Cr2N in P21/c by HSE06 → theoretical least direct gap 1.00 eV
yttrium selenide fluoride (YSeF) in P-6m2, hexagonal by HSE06 → theoretical least direct gap 2.31 eV, theoretical band gap with spin-orbit coupling 2.17 eV, theoretical least direct gap with spin-orbit coupling 2.17 eV
PbInS2Cl in P21/m, monoclinic by r2SCAN+rVV10 → theoretical least direct gap 2.12 eV, theoretical band gap with spin-orbit coupling 1.74 eV
zinc orthosilicate-V by GW (G0W0@r2SCAN) → theoretical least direct gap 5.15 eV, quasiparticle weight at valence top 0.79, quasiparticle weight at conduction bottom 0.85, theoretical band gap with spin-orbit coupling 4.94 eV, theoretical least direct gap with spin-orbit coupling 5.15 eV [measured: Zn2SiO4 (willemite, R-3): band gap = 5.4 eV]